| compound | space group | method | remark | absorption threshold for vertical transitions at α = 1 μm⁻¹ [eV] | theoretical absorption onset relative to the band gap [eV] | absorption threshold for vertical transitions at α = 10 μm⁻¹ [eV] | 589 nm absorption coefficient due to k-conserving transitions [per μm] | ideal solar cell efficiency η (thickness L = 0.5 μm, direct absorption) [%] |
|---|---|---|---|---|---|---|---|---|
| Mg3PbLi2O6 | C2/m | r2SCAN shifted to the HSE06 gap | - | 3.77 | 0.23 | 4.14 | 0.00 | 0.3 |
| Bi2Ge2O7 | C2/m | r2SCAN shifted to the HSE06 gap | - | 4.24 | 1.09 | 4.64 | 0.00 | 0.4 |
| C22H42Si2 | P-1 | r2SCAN+rVV10 shifted to the HSE06 gap | - | 4.60 | 0.00 | 4.74 | 0.00 | 0.0 |
| CS14 | R-3m | r2SCAN+rVV10 shifted to the HSE06 gap | - | 3.50 | 0.16 | 3.55 | 0.00 | 1.2 |
| Dy6TeO12 | R-3 | r2SCAN shifted to the HSE06 gap | 4f levels left out | 4.76 | 0.18 | 6.00 | 0.00 | 0.0 |
| ScMgTlCl6 | P-31c | r2SCAN+rVV10 shifted to the HSE06 gap | - | 4.79 | 0.26 | 4.90 | 0.00 | 0.0 |
| KYbP2O7·2H2O | P2_1/c | r2SCAN shifted to the HSE06 gap | - | 4.80 | 0.03 | 11.19 | 0.00 | 0.0 |
| Y3GaO6 | Cmc21 | r2SCAN shifted to the HSE06 gap | - | 5.70 | 0.25 | 6.30 | 0.00 | 0.0 |
| Ca3S2Cl2 | C2/m | r2SCAN+rVV10 shifted to the HSE06 gap | - | 4.61 | 0.31 | 4.89 | 0.00 | 0.0 |
| MnCaKCl5 | C2/c | r2SCAN+U+rVV10 shifted to the HSE06 gap | - | 5.89 | 0.20 | 6.74 | 0.00 | 0.0 |
| RbCrSe2O8 | P-3 | r2SCAN shifted to the HSE06 gap | - | 5.19 | 0.33 | 6.35 | 0.00 | 0.0 |
| SnCa5Br12 | C2/m | r2SCAN+rVV10 shifted to the HSE06 gap | - | 4.16 | 0.01 | 4.55 | 0.00 | 0.0 |
| BaSrCaMgSi2O8 | P3m1 | r2SCAN shifted to the HSE06 gap | - | 6.90 | 0.26 | 7.36 | 0.00 | 0.0 |
| BaCaBO3F | Cm | r2SCAN shifted to the HSE06 gap | - | 6.58 | 0.94 | 7.61 | 0.00 | 0.0 |
| ZnCdMg6O8 | P4/mmm | r2SCAN shifted to the HSE06 gap | - | 4.86 | 1.91 | 5.51 | 0.00 | 0.0 |
| VFeO4 | C2/m | r2SCAN+U shifted to the HSE06 gap | - | 3.05 | 0.06 | 3.42 | 0.00 | 3.8 |